Computed values

| compound | symmetry | method | remark | Li3BrI2–Li3BrCl2 mixing energy (Imm2 endmembers as reference) [meV atom⁻¹] |
|---|---|---|---|---|
| Li3BrICl | Cc, no. 9 | r2SCAN+D3(BJ) | doubtful: it includes the strain energy of another functional's geometry | 8.351 |
| Li6Br2I3Cl | P1 | r2SCAN+D3(BJ) | doubtful: it includes the strain energy of another functional's geometry | 8.516 |